Computed values

Within r2SCAN, Bi2AsS [R-3m] is found to have a lattice parameter along the a axis of 4.047 Å, a lattice parameter c of 22.18 Å, a ρ_calc of 8.314 g/cc, a mean distance to the closest neighbouring atom of 2.971 Å and a shortest interatomic distance of 2.963 Å. Ge substituting for Ga (5-fold site) in SrAu2Ga2 [Cmme] (1 in 12) was studied in r2SCAN, where its lattice parameter along the a axis equals 6.338 Å, its b equals 6.397 Å, its lattice parameter c equals 10.53 Å, its ⟨d_NN⟩ (dopant site, 5-fold coordination) equals 2.626 Å and its atomic volume change ΔΩ/Ω_0 equals -0.043 %. A La_{Y} center in rhombohedral MgYSc₂Zn₄ [R3̄m] (14.3% La) was studied in r2SCAN, where its lattice parameter along the a axis equals 4.715 Å, its lattice parameter c equals 24.25 Å, its ⟨d_NN⟩ (dopant site, 8-fold coordination) equals 3.134 Å and its atomic volume change ΔΩ/Ω_0 equals 1.025 %. Within r2SCAN, Ga substituting for Sn (next to 4 Si) in SiSn [Cm] (6.25% Ga) is found to have a lattice parameter along the a axis of 14.19 Å, a b of 4.163 Å, a lattice parameter c of 7.325 Å, a ⟨d_NN⟩ (dopant site, 4-fold coordination) of 2.486 Å and an atomic volume change ΔΩ/Ω_0 of -1.673 %. Cd substituting for Hg in Mg2HgSe3 [Cc] (1 in 6) was studied in r2SCAN, where its lattice parameter along the a axis equals 7.367 Å, its b equals 12.76 Å, its lattice parameter c equals 7.385 Å, its ⟨d_NN⟩ (dopant site, 4-fold coordination) equals 2.657 Å and its atomic volume change ΔΩ/Ω_0 equals -0.111 %. A Cr_{Ca} center in fluorite CaF₂ (1 in 8) was studied in HSE06, where its lattice parameter along the a axis equals 5.453 Å, its ⟨d_NN⟩ (dopant site, 8-fold coordination) equals 2.318 Å and its atomic volume change ΔΩ/Ω_0 equals -0.947 %. Within r2SCAN, tetragonal MnRh₄NiGa₂ [P4/mmm] is found to have a lattice parameter along the a axis of 4.227 Å and a lattice parameter c of 5.974 Å. cubic ScRhCuAl [F4̄3m] was studied in r2SCAN, where its lattice parameter along the a axis equals 6.195 Å.